Calculated properties

r2SCAN run on Nb₂FePd (P4/mmm) finished: nearest-neighbour bond length d(Nb–Fe) = 2.63 Å, nearest-neighbour bond length d(Nb–Pd) = 2.88 Å
r²SCAN+U+rVV10 run on Tl₂AgCuBr₅ (Cmc2₁) finished: average Bader charge of Tl = 0.73 e, average Bader charge of Ag = 0.57 e, average Bader charge of Cu = 0.61 e, average Bader charge of Br = -0.53 e
r2SCAN run on Cr₃Mn₃B₄ (Amm2) finished: magnetization M = 0.70 μB/atom
r2SCAN run on MgAg₅Zn₂Ga (Cmc2₁) finished: mean Bader basin volume V_Bader of Mg = 6.5 Å^3, mean Bader basin volume V_Bader of Ag = 19.2 Å^3, mean Bader basin volume V_Bader of Zn = 15.8 Å^3, mean Bader basin volume V_Bader of Ga = 18.1 Å^3